interstitial hydrogen in amorphous indium titanium oxide (In:Ti = 5:1), Δμ = 0 relative to ½H$_{2}$, E$_{F}$ = CBM, sample 3 with 155 atoms by HISS (remark: a learned potential made the glass; the activation energy is too high, to judge by measurements on In-Ga-Zn oxides) => E$_{form}$,min + E$_{mig}$ (long-range), charge +1 0.69 eV
interstitial H in amorphous In-Hf oxide (In:Hf = 5:1), mean over samples, Fermi level at the conduction band minimum, against ½H2 by DFT-HSE06 (remark: a learned potential made the glass; the activation energy is too high, to judge by measurements on In-Ga-Zn oxides) => E$_{form}$,min + E$_{mig}$ (long-range), charge +1 0.26 eV
interstitial hydrogen in amorphous tin zinc oxide (Sn:Zn = 1:2), sample mean, E$_{F}$ at the conduction-band edge, referenced to ½H$_{2}$ by HISS (remark: a learned potential made the glass; the activation energy is too high, to judge by measurements on In-Ga-Zn oxides) => E$_{form}$,min + E$_{mig}$ (long-range), charge +1 0.59 eV
interstitial hydrogen in amorphous indium gallium zinc oxide (In:Ga:Zn = 3:1:1), Δμ = 0 relative to ½H$_{2}$, E$_{F}$ = CBM, sample 7 with 168 atoms by DD-PBE0 (remark: a learned potential made the glass; the activation energy is too high, to judge by measurements) => E$_{form}$,min + E$_{mig}$ (long-range), charge +1 0.11 eV
interstitial H in amorphous In-Ga-Zn oxide (In:Ga:Zn = 10:1:1), 177-atom sample no. 1, Fermi level at the conduction band minimum, against ½H2 by HISS (remark: a learned potential made the glass; the activation energy is too high, to judge by measurements) => E$_{form}$,min + E$_{mig}$ (long-range), charge +1 0.20 eV
interstitial H in amorphous In-Ga-Zn oxide (In:Ga:Zn = 2:1:1), 171-atom sample no. 5, Fermi level at the conduction band minimum, against ½H2 by DFT-HSE06 (remark: a learned potential made the glass; the activation energy is too high, to judge by measurements) => E$_{form}$,min + E$_{mig}$ (long-range), charge +1 0.15 eV